First-principles data

h-boron nitride, H interstitial (H_i), at the measured lattice, charge 0, spin 1/2, about C3v symmetry, nucleus: B with 3 N at 1.44 to 1.45 Å, 2.94 Å from the atom with the most spin, mean of 6 alike; DD-PBE0 on HSE06 geometries (remark: this charge is never the stable one); ¹¹B Fermi contact term A_iso -4.04 MHz; axial part b of the boron-11 hyperfine tensor (where A∥ = a + 2b) 0.69 MHz; boron-11 quadrupole coupling constant (QCC) 3.69 MHz; atomic spin population (Voronoi partitioning) 0.005 electrons
diamond cubic silicon, B-Co pair (B_Si–Co_i), charge 0, spin 1, about C3v symmetry, nucleus: B with 4 Si at 2.09 to 2.15 Å and 1 Co at 2.17 Å, part of the defect, 2.17 Å from the atom with the most spin; DFT-HSE06 (remark: in a test radical the isotropic part was over 25% off the all-electron value); ¹¹B Fermi contact term A_iso 2.12 MHz; axial part b of the boron-11 hyperfine tensor (where A∥ = a + 2b) 0.74 MHz
4H-silicon carbide, B-vacancy pair (B_C–V_C), 4H polytype, charge 0, spin 1/2, on the quasi-cubic site of C and the quasi-cubic site of C, about C1 symmetry, nucleus: B with 4 Si at 1.92 to 1.96 Å, part of the defect, 3.53 Å from the atom with the most spin; r2SCAN on HSE06 geometries (remark: in a test radical the isotropic part was over 25% off the all-electron value); ¹¹B Fermi contact term A_iso -1.70 MHz; axial part b of the boron-11 hyperfine tensor (where A∥ = a + 2b) 0.85 MHz